First-principles data

Task: estimate the r2SCAN+rVV10 result for the etch step (*Si)GeCl3 → *SiCl + GeCl2(g) (GeCl2 leaving; once the site has reacted with 2 HCl) on (2×1) Si0.5Ge0.5(100) with one chlorine atom chemisorbed on each atom of the surface dimers (at the Ge that starts bonded to Cl at 2.15, Cl at 2.15, Cl at 2.15 and Si at 2.43 Å, whose 2.15 Å bond breaks, whose 2.43 Å bond breaks, 1.22 nm² cell) (remark: includes the strain of a crowded layer; may include the relief of strain in an etched pit; one random arrangement of the alloy).
Answer: shift in the out-of-plane dipole per cell relative to the pre-step surface (positive toward vacuum, after reaction and loss of any volatile product) 0.06 e Å

Task: estimate the r2SCAN+rVV10 result for the etch step (*Ge)2GeBr2 → the surface without it + GeBr2(g) (GeBr2 leaving; once the site has reacted with 1 Br2) on (100) germanium with a 2×1 dimer reconstruction and every dimer atom singly Br-terminated (1.28 nm² cell) (remark: includes the strain of a crowded layer; one ligand starts as a bridge to another atom; other bonds change too).
Answer: μ⊥(TS) − μ⊥(initial surface) per cell, positive toward the vacuum 0.10 e Å

Task: estimate the r2SCAN+rVV10 result for the etch step (*Si)3SiCl + NH3(g) → (*Si)3Si(NH2) + HCl(g) (NH3 replacing Cl) on Si(111) with a single chlorine atom chemisorbed on each first-layer silicon atom (1.15 nm² cell).
Answer: shift in the out-of-plane dipole per cell relative to the pre-step surface (positive toward vacuum, after reaction and loss of any volatile product) 0.15 e Å